Simulation summary

When Rb2AgAuSe2 [P2/m] is calculated with DFT-r2SCAN, the atomic volume is 32.3 Å³/atom.